DFT results

formula, functional, remark, ρ [g cm⁻³], Young modulus [GPa], average cation CN, average distance between bonded atoms [Å], E_form [eV atom⁻¹]
glassy In-Zn-Zr-O (cation ratio In:Zn:Zr = 65:22:13), r2SCAN+rVV10, a learned potential made the glass, 6.367, 99.473, 5.321, 2.123, -2.005